Simulation summary

1. YTi2Al4 (No. 139): SOGGA enthalpy of formation -0.43 eV/atom